DFT results

## Y-doped layered hexagonal AlN (33.3% of cation sites, layers held flat), clamped to the wurtzite phase's (0001) plane at 0% biaxial strain, one quasi-random Al32Y16N48 cell
r²SCAN+rVV10 results
volume per cation site: 23.81 Å³
c/a ratio: 1.468
mean in-plane stress (positive if tensile): -17.8 GPa

## polar orthorhombic (Pca21) HfO2 with Sn on 6.25% of the cation sites, (001) film at 0% biaxial strain, one quasi-random Hf30Sn2O64 cell
r²SCAN+rVV10 results
volume per cation site: 33.12 Å³
mean polar displacement of the anions from their fluorite sites: 0.281 Å
mean in-plane stress (positive if tensile): 0.0 GPa

## polar orthorhombic (Pca21) HfO2 with Mg on 6.25% of the cation sites and Nb on 12.5% of the cation sites, stress-free, one quasi-random Hf26Nb4Mg2O64 cell, uniform polarization reversal with oxygen crossing the cation planes, through Pbcm
r²SCAN+rVV10 results
volume per cation site (at the transition state): 32.02 Å³
calculated band gap (at the transition state): 2.99 eV

## sodium and indium co-doped ZnO, hexagonal BN-like polymorph with planarity enforced, 8.33% and 8.33% of cation sites respectively, stress-free, one quasi-random Zn40Na4In4O48 cell
r²SCAN+rVV10 results
volume per cation site: 23.30 Å³
c/a ratio: 1.286

## rock salt GaN with Mg on 18.8% of the cation sites and compensating vacancies on 6.25% of the N sites, stress-free, one quasi-random Ga39Mg9N45 cell
r²SCAN+rVV10 results
volume per cation site: 19.27 Å³

## wurtzite AlN with B on 8.33% of the cation sites and Gd on 8.33% of the cation sites, stress-free, one quasi-random Al40B4Gd4N48 cell, lowest unconstrained path found for polarization reversal in 48 formula units
r²SCAN+rVV10 results
remark: 4f levels left out
volume per cation site (at the transition state): 21.48 Å³
c/a ratio (at the transition state): 1.604
calculated band gap (at the transition state): 3.13 eV

## polar orthorhombic (Pca21) HfO2 with Sr on 6.25% of the cation sites and compensating vacancies on 3.12% of the O sites, (001) film at -2% biaxial strain, one quasi-random Hf30Sr2O62 cell, lowest unconstrained path found for polarization reversal in 32 formula units
r²SCAN+rVV10 results
volume per cation site (at the transition state): 32.72 Å³
calculated band gap (at the transition state): 4.14 eV

## rocksalt-structured ZnO with substitutional Y (12.5% of cation sites) and charge-compensating cation vacancies (6.25% of cation sites), stress-free, one quasi-random Zn39Y6O48 cell
r²SCAN+rVV10 results
volume per cation site: 20.44 Å³

## Sc/V-codoped ZrO2 in the antipolar Pbca phase, 3.12 cation% Sc and 3.12 cation% V, stress-free, one quasi-random Zr30ScVO64 cell
r²SCAN+rVV10 results
volume per cation site: 33.40 Å³

## polar o-ZrO2 co-doped on the cation sublattice with La (12.5%) and Mo (6.25%), stress-free, one quasi-random Zr26La4Mo2O64 cell
r²SCAN+rVV10 results
volume per cation site: 35.53 Å³
mean polar displacement of the anions from their fluorite sites: 0.248 Å

## Mg/Ge co-substituted wurtzite GaN with cation-site fractions of 8.33% Mg and 8.33% Ge, stress-free, one quasi-random Ga40Mg4Ge4N48 cell, uniform polarization reversal through the layered hexagonal structure
r²SCAN+rVV10 results
volume per cation site (at the transition state): 22.12 Å³
c/a ratio (at the transition state): 1.395
calculated band gap (at the transition state): 1.65 eV

## polar o-ZrO2 co-doped on the cation sublattice with Si (3.12%) and Sn (3.12%), stress-free, one quasi-random Zr30SiSnO64 cell, uniform polarization reversal through the tetragonal structure
r²SCAN+rVV10 results
volume per cation site (at the transition state): 33.95 Å³
calculated band gap (at the transition state): 4.24 eV